Within r2SCAN, Mg$_5$In$_6$Sn (space group Immm) is found to have a colour parameter L* of 94, a CIE a* of 0.00, a CIELAB b* of 0.00 and a CIELAB chroma C* of 0.00.
Within r2SCAN, La2TiRh4As3 (space group P-4m2) is found to have a colour parameter L* of 74, a CIE a* of 0.00, a CIELAB b* of 0.00 and a CIELAB chroma C* of 0.00.
Within r2SCAN, MgAgIn (space group I4mm) is found to have a colour parameter L* of 88, a CIE a* of 0.00, a CIELAB b* of -5 and a CIELAB chroma C* of 5.
Within r2SCAN, LaCu$_2$GaSi (space group P4/nmm) is found to have a colour parameter L* of 74, a CIE a* of 1, a CIELAB b* of 2 and a CIELAB chroma C* of 2.
TiCu$_6$Zn (space group C2/m) was studied in r2SCAN, where its colour parameter L* equals 82, its CIE a* equals 0.00, its CIELAB b* equals -2 and its CIELAB chroma C* equals 2.
TaCoRu (space group P63/mmc) was studied in r2SCAN, where its colour parameter L* equals 81, its CIE a* equals -2, its CIELAB b* equals 3 and its CIELAB chroma C* equals 4.
B2 LuCd was studied in r2SCAN, where its colour parameter L* equals 77, its CIE a* equals 0.00, its CIELAB b* equals 3 and its CIELAB chroma C* equals 3.
Sr$_2$AlSn$_3$ (space group Cm) was studied in r2SCAN, where its colour parameter L* equals 78, its CIE a* equals 0.00, its CIELAB b* equals -4 and its CIELAB chroma C* equals 4.
Within r2SCAN, LaNiRhIn$_2$ (space group P4/nmm) is found to have a colour parameter L* of 80, a CIE a* of -3, a CIELAB b* of 7 and a CIELAB chroma C* of 8.
MgRhIrIn (space group F$\bar{4}$3m) was studied in r2SCAN, where its colour parameter L* equals 78, its CIE a* equals 2, its CIELAB b* equals 4 and its CIELAB chroma C* equals 4.
SnAs$_3$ (space group R$\bar{3}$m) was studied in r2SCAN, where its colour parameter L* equals 75, its CIE a* equals 0.00, its CIELAB b* equals -2 and its CIELAB chroma C* equals 2.
Hf$_2$NiPdCu$_2$In$_2$ (space group P$\bar{4}$m2) was studied in r2SCAN, where its colour parameter L* equals 71, its CIE a* equals 5, its CIELAB b* equals 5 and its CIELAB chroma C* equals 7.